Q: What does DFT (PBE) give for Nb8AsP7 (space group C2, monoclinic) (+1.5% [100] uniaxial strain, lateral dimensions fixed)?
A: The energy relative to the unstrained structure is 4.426 meV/atom and the uniaxial tensile stress (negative in compression) is 5.897 GPa.

Task: estimate the CHGNet 0.3.0 (machine-learned potential) result for Nb3Sb (space group Pm-3n) (-3.6% biaxial strain in the (001) plane, other dimensions held).
Answer: energy relative to the unstrained structure 59.17 meV/atom and ⟨σ∥⟩ (tension positive) -16.05 GPa